With SCAN, we obtain for the point defect Ge_Al in purple plague (Al2Au) (1 in every 16 substituted) (remark: doubtful: it includes the strain energy of another functional's geometry) a ΔE_sub of 0.99 eV.
With HSE06, we obtain for a (100) slab of Mn-Rh-Co compound Mn4RhCo3 (space group I4/mmm) (8.1 Å thick layer) a density of electronic states g(E) within roughly 0.2 eV on either side of the Fermi level of 0.347 states/eV per atom, a spin polarization near the Fermi level of -36.26 % and a max. atomic spin moment m_s of 4.034 μB.
Calculations on Ni substituting for Cu (next to 6 Co and 6 Cu) in Co2AgCu2 (space group R3m) (1 in 14) with PBEsol yield a density of electronic states g(E) within roughly 0.4 eV on either side of the Fermi level of 0.937 states/eV per atom, a spin polarization near the Fermi level of -66.29 %, a total spin magnetic moment of the cell of 23.19 μB and a max. atomic spin moment m_s of 1.697 μB.
Calculations on a (10-10) slab of Ti-Mo-Al compound Ti3Mo3Al2 (space group R32) (8.1 Å thick layer) with PBEsol yield an electron work function of 4.05 eV.
Calculations on the (010) surface of InAl2P3 (space group Cc) (5.9 Å film) with r2SCAN+D4 yield an electron affinity χ of 4.66 eV.
With sX-LDA, we obtain for the point defect Fe_Ga (site 2 of 3) in AlGa3BAs5 (space group Cm) (1 in every 15 substituted) (remark: doubtful) a calculated largest energy gap near the Fermi level of 1.157 eV and a calculated highest occupied to lowest unoccupied eigenvalue gap of 0.286 eV.
Calculations on a TlNa2PS4(100) slab (space group I-42m) (14.1 Å thick layer) with SOGGA yield an electron affinity χ of 3.17 eV.
With PBEsol, we obtain for YbCr4Al8 (space group I4/mmm) a unit cell dimension a of 8.806 Å and a unit-cell edge length c of 5.028 Å.
With SevenNet-0+D3(BJ) (machine-learned potential), we obtain for the point defect V_S⁰ (site 10 of 10) in hafnium zirconium titanium sulfide Hf2Zr2TiS10 (space group Cm) (30-atom supercell, referenced to the pure elements) a defect formation energy of 2.75 eV.
With GAM, we obtain for Ti3ZrGe3Si5 (space group P2) a density of electronic states g(E) within roughly 0.4 eV on either side of the Fermi level of 0.371 states/eV per atom.
With r²SCAN, we obtain for TiV2Mn (space group Immm) a polycrystalline transverse sound velocity of 2.692 km s⁻¹ and a Debye temperature Θ_D from the average sound velocity of 383.4 K.
With HISS, we obtain for the (100) surface of CaMnFeSi2 (space group I-4m2) (7.7 Å film) (remark: doubtful: it includes the strain energy of another functional's geometry) a surface energy per unit area of 1.17 J/m².
Calculations on the point defect V_Sc⁰ in Sc-Rh-Co-In compound ScRhCoIn (space group F-43m) (32-atom supercell, referenced to the pure elements) with r2SCAN+rVV10 yield a defect formation energy of 4.39 eV.
With r2SCAN+SOC, we obtain for the point defect V_Mg⁰ in Mg-Sn compound MgSn3 (space group I4/mmm) (32-atom host supercell, Mg-rich regime) (remark: doubtful) a defect formation energy of 0.36 eV.
With HSE06, we obtain for the Ir-Rh-Ni compound Ir2Rh3Ni2 (space group P-1) a V/N of 12.8 A^3/atom.
With HSE06, we obtain for a (110) slab of Zr-Rh-Cu compound Zr5Rh4Cu (space group P4/mmm) (4.6 Å thick layer) a calculated electronic band gap of 0.00 eV.
With PBEsol, we obtain for the point defect In_Si in gupeiite (Fe3Si) (12.5% In doping) a density of electronic states g(E) within roughly 0.4 eV on either side of the Fermi level of 0.924 states/eV per atom, a spin polarization near the Fermi level of 9.42 %, a total spin magnetic moment of the cell of 39.87 μB and a max. atomic spin moment m_s of 2.547 μB.
With MVS, we obtain for Sc4SbTe4 (space group C2/m) a density of electronic states g(E) within roughly 0.4 eV on either side of the Fermi level of 0.373 states/eV per atom.
With r²SCAN, we obtain for Fe substituting for B in Mg3BN3 (space group P63/mmc) (1 in 8) a unit cell dimension a of 3.548 Å, a unit-cell edge length c of 16.06 Å, a doped-site bond distance d_avg, averaged over the 2 nearest neighbours of 1.715 Å and a lattice volume change on a per-atom basis of 1.076 %.
With r²SCAN, we obtain for Zr substituting for Co in Fe2CoGe (space group F-43m) (1 in 8) a ΔE_sub of 0.78 eV.
Calculations on Sc substituting for Zr in CaZrMn4Si4 (space group P4/mmm) (1 in 4) with PET-OMat-S (machine-learned potential) yield a ΔE_sub of 0.10 eV.
With PBEsol, we obtain for Sb substituting for S (site 1 of 2) in a sheet of ZrS2Br2 (25% Sb) (remark: doubtful) an electron affinity χ of 5.21 eV.
With r2SCAN+rVV10, we obtain for the point defect O_i⁰ in Mo3TaSe7Te (space group P3m1) (36 atoms/cell) (remark: doubtful: the cells may differ in a second way, such as a distortion that only some of them made, so their differences needn't come from the stated change) a density of electronic states g(E) within roughly 0.4 eV on either side of the Fermi level of 0.243 states/eV per atom.
Calculations on the point defect Al_Sb⁰ (next to 1 Al and 3 In) in Al2InPSb2 (space group P3m1) (54-atom supercell, referenced to the pure elements) with PET-OMat-S (machine-learned potential) yield a defect formation energy of 1.12 eV.
Calculations on the copper zinc aluminum selenide CuZn2AlSe4 (space group Pm) with r²SCAN yield a V/N of 22.3 A^3/atom.
Calculations on the Co-Ni-Cu compound CoNiCu4 (space group Cm) with MACE-MPA-0 (machine-learned potential) yield a V/N of 11.6 A^3/atom.
Calculations on In4AlN5 (space group I-4m2) with PBEsol (remark: doubtful: the gap is so narrow that the bands may be crossed or inverted) yield a calculated smallest direct gap of 0.071 eV.
With PBEsol, we obtain for TaLaSrBaO6 (space group Cm) a formation energy of -3.20 eV per atom.
Calculations on a UBN(100) slab (space group Cmcm) (3.5 Å thick layer) with r²SCAN yield a surface energy per unit area of 2.54 J/m².
With r2SCAN+rVV10, we obtain for the point defect Mn_Fe in strontium hafnium iron oxide Sr3HfFe2O9 (space group P-3m1) (1 in every 6 substituted) a ΔE_sub of -1.73 eV.
With WC, we obtain for the magnesium cadmium mercury selenide MgCd2Hg2Se5 (space group I-4m2) a calculated smallest direct gap of 0.202 eV.
With PBEsol, we obtain for a 2D slab of ScGe2Sb3Te8 (space group Cm) (1 ML) (remark: doubtful) an IP of 4.50 eV.